Simulation summary

Q: What does PBEsol give for a single Mo adatom on the Ru(0001) surface alloy with 25 at.% Co in the outermost layer (remark: the added element's arrangement is assumed)?
A: The adatom–Ru bond length (shortest) at the most stable site is 2.33 Å, the vertical distance above the outermost atom of the clean surface, at the minimum-energy site is 1.69 Å, the Bader charge at the lowest-energy site is 0.46 e and the magnitude of the adatom's Hirshfeld magnetic moment (spin only) at the lowest-energy site is 0.02 μ_B.